| Formula | Symmetry | Method | Result |
|---|---|---|---|
| Ca3Ga4O9 | Cmm2 | DFT-r2SCAN | largest longitudinal e 0.33 C/m²; largest longitudinal d 3.5 pC/N; largest shear d 8.6 pC/N; size of hydrostatic d 1.4 pC/N; largest longitudinal g 38.3 mV m/N; largest thickness coupling k2 0.8 % |
| MnFe(PO4)2 | Pmc21 | r2SCAN+U and HSE06 | largest longitudinal e 0.34 C/m²; largest longitudinal d 3.0 pC/N; largest shear d 5.7 pC/N; size of hydrostatic d 2.4 pC/N; largest longitudinal g 39.5 mV m/N; largest thickness coupling k2 1.2 % |
| CdZnSe2 | P3m1 | r2SCAN+rVV10 and r2SCAN | largest longitudinal e 0.26 C/m²; largest longitudinal d 6.9 pC/N; largest shear d 12.6 pC/N; size of hydrostatic d 1.0 pC/N; largest longitudinal g 79.8 mV m/N; largest thickness coupling k2 1.0 % |
| VC10N2H8F3 | I222 | r2SCAN+rVV10 and HSE06 | largest longitudinal e 0.04 C/m²; size of hydrostatic d 0.0 pC/N; largest thickness coupling k2 0.2 % |
| La2Al2GeS8 | Cmc21 | DFT-r2SCAN | largest longitudinal e 0.73 C/m²; largest longitudinal d 13.4 pC/N; largest shear d 12.3 pC/N; size of hydrostatic d 8.9 pC/N; largest longitudinal g 105 mV m/N; largest thickness coupling k2 6.5 % |
| Mg2MnTaO6 | P1 | r2SCAN+U and HSE06 | largest longitudinal e 1.26 C/m²; largest longitudinal d 6.0 pC/N; largest shear d 9.2 pC/N; size of hydrostatic d 1.0 pC/N; largest longitudinal g 32.4 mV m/N; largest thickness coupling k2 2.7 % |
| BaCaMgBi2 | Cmc21 | r2SCAN+rVV10 and r2SCAN | largest longitudinal e 0.29 C/m²; largest longitudinal d 7.9 pC/N; largest shear d 13.3 pC/N; size of hydrostatic d 1.4 pC/N; largest longitudinal g 46.9 mV m/N; largest thickness coupling k2 1.0 % |
| Al4(P2S6)3 | C2 | r2SCAN+rVV10 and r2SCAN | largest longitudinal e 0.10 C/m²; largest longitudinal d 1.1 pC/N; largest shear d 3.0 pC/N; size of hydrostatic d 0.4 pC/N; largest longitudinal g 12.7 mV m/N; largest thickness coupling k2 0.1 % |